DFT results

crystal  system  theory  remark  enthalpy of mixing from the two-dimensional end members PtSSe and PtSTe of the same structure type [meV per atom]
Pt3S3Te2Se  2D sheet  LDA+SOC  doubtful: it includes the strain energy of another functional's geometry  -1.395
Pt3S3TeSe2  2D sheet  DFT-PBE  doubtful: the cell and its end members may not have kept one structure  -0.967